Simulation summary

DFT-r2SCAN gives BeSi₂O₅ [Ccc2] a clamped-ion permittivity ε∞ computed with the r2SCAN functional of 2.44.
DFT-r2SCAN predicts that SrCaO₂ [R-3m] has a clamped-ion permittivity ε∞ computed with the r2SCAN functional of 3.54.